Computed values

r2SCAN with HSE06 band edges gives substitutional Te on the Sb site in DyPtSb [F-43m] (optimal growth conditions for forming the defect) a defect formation energy at the valence band maximum (q = +1) of 0.34 eV and a defect formation energy at the valence band maximum (q = 0) of 1.11 eV.
r2SCAN with HSE06 band edges predicts that interstitial O in CuNb3O8 [P21/c] (in the growth that favours it most) (remark: further charges may be stable) has a defect formation energy at the valence band maximum (q = -1) of 2.46 eV and a defect formation energy at the valence band maximum (q = -2) of 3.35 eV.
r2SCAN with HSE06 band edges gives the K self-interstitial in KSrCoH₆ [F-43m] (in equilibrium with the host's decomposition products) a defect formation energy at the valence band maximum (q = +1) of -2.12 eV and a defect formation energy at the valence band maximum (q = 0) of 2.05 eV.
r2SCAN with HSE06 band edges gives interstitial P in KSi2P3 [C2/c] (in the growth that favours it most) a defect formation energy at the valence band maximum (q = +1) of 0.56 eV, a defect formation energy at the valence band maximum (q = 0) of 2.04 eV and a defect formation energy at the valence band maximum (q = -1) of 3.61 eV.